Simulation summary

compound	symmetry	case	functional	result
rhombohedral Hf$_2$VSe$_6$	R-3	-	rev-vdW-DF2	total magnetic moment per atom 0.13 Bohr magnetons per atom
PtTe2	P-3m1	-	r2SCAN+SOC	electronic DOS in a window of about ±0.4 eV centered on the Fermi energy 0.364 states/eV per atom
hexagonal InGaS$_3$	P6$_1$	neutral S vacancy defect (site 2 of 3), 30-atom cell, from the pure elements	r2SCAN	ΔE$_f$ 2.29 eV
hexagonal Co$_7$Cu$_3$	P-6m2	Ag substitutional on Cu (site 2 of 2), 16.7% Ag	PBEsol	electronic DOS in a window of about ±0.4 eV centered on the Fermi energy 0.989 states/eV per atom; spin polarization near E$_F$ -56.42 %; total magnetic moment per cell 22.08 μB; largest atomic spin magnetic moment 1.646 μB